RPBE predicts that a single Al adatom on Ru(0001), with a full layer of H in fcc hollows (remark: the same calculation in r2SCAN+rVV10 missed its lab check on metal adatoms) has an E_ads (vs. isolated atom, negative = bound) of -2.336 eV.
RPBE gives an isolated Cu adatom on Cu(111) with 0.25 ML of Pt substituted into the surface layer (remark: the same calculation in r2SCAN+rVV10 missed its lab check on metal adatoms; the added element's arrangement is assumed) an E_ads (vs. isolated atom, negative = bound) of -2.290 eV.
r2SCAN+rVV10 predicts that an isolated Mo adatom on Mo(110) with 0.25 ML of Ti substituted into the surface layer (remark: this method missed its lab check on metal adatoms; the added element's arrangement is assumed) has an E_ads (vs. isolated atom, negative = bound) of -4.819 eV.